First-principles data

LAK on r2SCAN geometries gives a Zn atom (neighbours O at 1.85, 1.88, 2.08 and 2.09 Å; nearest metal In at 3.10 Å; 2.75 Å from the defect) at interstitial H (charge +1; as a hydroxyl; nearest metals In at 2.4 Å, In at 2.6 Å, Zn at 2.8 Å, Zn at 2.8 Å and Ga at 2.8 Å) in InGaZnO4 quenched into the amorphous state at 270 K ps⁻¹ (remark: such values missed their lab check; a learned potential made the glass) a ⁶⁷Zn quadrupole coupling constant (C_Q) of -30.6 MHz and a quadrupole asymmetry parameter η of 0.78. DFT-r2SCAN gives a Zn atom (neighbours O at 1.94, 2.02, 2.03, 2.15 and 2.31 Å; nearest metal In at 2.94 Å; 2.32 Å from the defect) at interstitial H (charge +1; as a hydroxyl; nearest metals Zn at 2.3 Å, In at 2.4 Å, Ga at 2.5 Å, Zn at 2.7 Å and In at 3.0 Å) in amorphous In-Ga-Zn oxide (In:Ga:Zn = 4:2:3) (remark: such values missed their lab check; a learned potential made the glass; includes a lasting rearrangement of the glass; the sign means little, as η is near 1) a ⁶⁷Zn quadrupole coupling constant (C_Q) of 18.3 MHz and a quadrupole asymmetry parameter η of 0.97. LAK on r2SCAN geometries gives a Zn atom (bonded to 4 O; 3.06 Å from the defect) at an O vacancy holding two H (charge +2; as one H on metal and a hydroxyl; the missing O was bonded to 2 In and 2 Zn; nearest metals Zn at 1.8 Å, Zn at 2.3 Å, In at 2.5 Å, In at 2.6 Å and Zn at 2.8 Å) in amorphous indium zinc oxide with an atomic In:Zn ratio of 1:3 (remark: such values missed their lab check; a learned potential made the glass) a ⁶⁷Zn quadrupole coupling constant (C_Q) of 27.1 MHz. r2SCAN with semicore states predicts that a Zn atom (bonded to 4 O at 1.90 to 2.02 Å) in non-crystalline In–Ga–Zn oxide with [In]:[Ga]:[Zn] = 1:3:2 (sample 7, generated by quenching, no defect introduced) (remark: such values missed their lab check; a learned potential made the glass) has a ⁶⁷Zn quadrupole coupling constant (C_Q) of -17.3 MHz. HSE06 on r2SCAN geometries gives a Zn atom (bonded to 4 O; 3.10 Å from the defect) at interstitial H (charge +1; as a hydroxyl; nearest metals In at 2.3 Å, In at 2.6 Å, In at 2.7 Å, In at 2.7 Å and Ga at 3.0 Å) in non-crystalline In–Ga–Zn oxide with [In]:[Ga]:[Zn] = 2:2:1 (remark: such values missed their lab check; a learned potential made the glass; includes a lasting rearrangement of the glass) a ⁶⁷Zn quadrupole coupling constant (C_Q) of 20.0 MHz. DFT-r2SCAN gives a Zn atom (bonded to 4 O at 1.95 to 2.01 Å) in amorphous gallium zinc oxide with an atomic Ga:Zn ratio of 1:5 (sample 2, generated by quenching, no defect introduced) (remark: such values missed their lab check; a learned potential made the glass) a ⁶⁷Zn quadrupole coupling constant (C_Q) of 21.9 MHz and a quadrupole asymmetry parameter η of 0.67. LAK on r2SCAN geometries gives a Zn atom (bonded to 4 O; 2.76 Å from the defect) at an O vacancy (charge +2; the missing O was bonded to 1 In, 1 Ga and 2 Zn; nearest metals Zn at 1.9 Å, In at 2.4 Å, Zn at 2.8 Å, Ga at 2.8 Å and Ga at 3.6 Å) in non-crystalline In–Ga–Zn oxide with [In]:[Ga]:[Zn] = 2:1:1 (remark: such values missed their lab check; a learned potential made the glass; includes a lasting rearrangement of the glass) a ⁶⁷Zn quadrupole coupling constant (C_Q) of 27.1 MHz. LAK on r2SCAN geometries predicts that a Zn atom (bonded to 4 O; 3.88 Å from the defect) at an O vacancy holding one H (charge +1; as H on metal; the missing O was bonded to 1 In, 1 Ga and 2 Zn; nearest metals Ga at 1.8 Å, Zn at 2.0 Å, Zn at 2.4 Å, In at 2.6 Å and Zn at 3.5 Å) in non-crystalline In–Ga–Zn oxide with [In]:[Ga]:[Zn] = 2:1:3 (remark: such values missed their lab check; a learned potential made the glass) has a ⁶⁷Zn quadrupole coupling constant (C_Q) of 30.2 MHz.